* AlInGa4Se3S3 (Cm): PET-OMat-S+D3(BJ) (machine-learned potential) mixing enthalpy with respect to Cm In₂Ga₄Se₃S₃ and Cm Al₂Ga₄Se₃S₃ 2.744 meV/atom